DFT results

| crystal | space group | theory | result |
|---|---|---|---|
| Li2Ga2S3Se | C2 | DFT-HSE06 | theoretical energy gap 3.89 eV |
| AgInSn2 | P4/mmm | DFT-HSE06 | lowest optical phonon frequency at Γ (imaginary shown as negative) 32.06 1/cm |